{"compound": "ZnCuAgSiTe4", "space_group": "I-4, No. 82", "system": "Si-site Ge, 1 in 4", "method": "MACE-MPA-0 (machine-learned potential)", "energy of substitution [eV]": -0.03}
{"compound": "Sn3Ba4O10", "space_group": "I4/mmm, No. 139", "system": "Sn-site Ta (site 2 of 2), 1 in 6", "method": "r²SCAN+rVV10", "remark": "doubtful: it includes the strain energy of another functional's geometry", "energy of substitution [eV]": -3.37}
{"compound": "Sn2Ir", "space_group": "Fm-3m, No. 225", "system": "Ir-site Pt, 1 in 8", "method": "mBEEF", "remark": "doubtful: it includes the strain energy of another functional's geometry", "energy of substitution [eV]": -0.84}
{"compound": "SnHf2S4Se2", "space_group": "P3m1, No. 156", "system": "S-site P (site 4 of 4), 1 in 16", "method": "rVV10", "energy of substitution [eV]": 2.53}
{"compound": "BiSn4La3", "space_group": "I4/mcm, No. 140", "system": "Bi-site Ge, 1 in 4", "method": "PBEsol", "energy of substitution [eV]": -0.03}
{"compound": "Al2ZnNiIr2Zr3", "space_group": "Cm, No. 8", "system": "Zr-site Hf (site 1 of 2), 1 in 9", "method": "PET-OMAD-S (machine-learned potential)", "energy of substitution [eV]": 0.02}
{"compound": "ScOF", "space_group": "Fddd, No. 70", "system": "Sc-site Ti, 1 in 8", "method": "HSE06", "remark": "doubtful: it includes the strain energy of another functional's geometry", "energy of substitution [eV]": 1.89}
{"compound": "Zr3Hf4C7", "space_group": "Cm, No. 8", "system": "C-site N (site 4 of 7), 1 in 21", "method": "PET-OMAD-S (machine-learned potential)", "energy of substitution [eV]": -2.59}
{"compound": "BeHgS2", "space_group": "R3m", "system": "Sb substituting for Hg, 1 in 13", "method": "r²SCAN+SOC", "remark": "doubtful: it includes the strain energy of another functional's geometry", "energy of substitution [eV]": 1.42}
{"compound": "Sr3SeTe2", "space_group": "C2/m, No. 12", "system": "Se-site S, 1 in 5", "method": "PBEsol", "energy of substitution [eV]": -0.10}
{"compound": "ilmenite SnCdO3", "system": "Cd-site In, 1 in 8", "method": "MS1", "remark": "doubtful: it includes the strain energy of another functional's geometry", "energy of substitution [eV]": -0.39}
{"compound": "AuNa3O2", "space_group": "P4_2/mnm, No. 136", "system": "Au-site Mg, 1 in 8", "method": "PBEsol", "energy of substitution [eV]": -0.85}